Simulation summary

With ωB97X-D3(BJ), we obtain for the transition state of the gas-phase silylation SiH(N(CH3)2)3 + SiH4 → CH3N(CH3)SiH(SiH3)N(CH3)CH3 + HN(CH3)2 (singlet path) an abs(ν$_{imag}$) of 145 cm^-1 and a net charge of the first reactant fragment from Hirshfeld population analysis of 0.38 e.
With ωB97X-D3(BJ), we obtain for the TS of the protolysis MoF$_{5}$(g) + HCl(g) → MoClF$_{4}$(g) + HF(g) (doublet path) an abs(ν$_{imag}$) of 668 cm^-1, a net charge of the first reactant fragment from Hirshfeld population analysis of -0.03 e and an excess of spin-up over spin-down electrons on the first reactant's atoms of 0.98.
Calculations on the transition state for gas-phase ligand exchange between In(CH$_{3}$)$_{3}$ and SiCl$_{4}$ to give In(CH$_{3}$)$_{2}$Cl and SiCl$_{3}$CH$_{3}$ (singlet path) with ωB97X-D3(BJ) yield an abs(ν$_{imag}$) of 245 cm^-1 and a net charge of the first reactant fragment from Hirshfeld population analysis of 0.05 e.
Calculations on the gas-phase BBr$_{3}$ + CH$_{3}$ → BBr$_{2}$ + CH$_{3}$Br abstraction transition state (doublet path) with ωB97X-D3(BJ) yield an abs(ν$_{imag}$) of 134 cm^-1, a net charge of the first reactant fragment from Hirshfeld population analysis of -0.12 e and an excess of spin-up over spin-down electrons on the first reactant's atoms of 0.80.
Calculations on the transition state of the gas-phase reaction MoOF4 + Si(OH)3(Si(OH)3) → MoO(Si(OH)3)F3 + SiF(OH)3 (singlet path; second reactant: a molecular model of an oxygen vacancy, which is an Si-Si bond; surface modeled: silica) with ωB97X-V (remark: another of the model's groups binds in the highest saddle, which may lie too low) yield an abs(ν$_{imag}$) of 136 cm^-1, a d(Mo–O) of the additional bond between the reactants of 2.11 Å, a Mo-O Mayer bond order (extra bond between the reactants) of 0.47, a d(Mo–Si) of the additional bond between the reactants of 3.45 Å, a Mo-Si Mayer bond order (extra bond between the reactants) of 0.13 and a net charge of the first reactant fragment from Hirshfeld population analysis of 0.05 e.
Calculations on the transition state of the gas-phase oxidative addition Pt(acac)2 + NH3 → PtH(acac)2(NH2) (singlet path; acac: acetylacetonate) with ωB97X-D3(BJ) yield an abs(ν$_{imag}$) of 1233 cm^-1 and a net charge of the first reactant fragment from Hirshfeld population analysis of 0.02 e.
Calculations on the transition state of the gas-phase reaction RuCp2 + SiF(OSiH3)3 → RuCpF + Si(OSiH3)3(cyclo[CHCHCHCHCH]) (singlet path, step 2 of 2; second reactant: a molecular model of a fluoride; surface modeled: silica) with ωB97X-D3(BJ) yield an abs(ν$_{imag}$) of 59 cm^-1 and a net charge of the first reactant fragment from Hirshfeld population analysis of 0.42 e.
With ωB97X-D3(BJ), we obtain for the transition state of the gas-phase ligand exchange TaCl5 + Al(N(CH3)2)3 → Ta(N(CH3)2)Cl4 + Al(N(CH3)2)2Cl (singlet path, step 2 of 2) an abs(ν$_{imag}$) of 116 cm^-1, a d(Cl–Al) of the additional bond between the reactants of 2.52 Å, a Cl-Al Mayer bond order (extra bond between the reactants) of 0.40 and a net charge of the first reactant fragment from Hirshfeld population analysis of 0.08 e.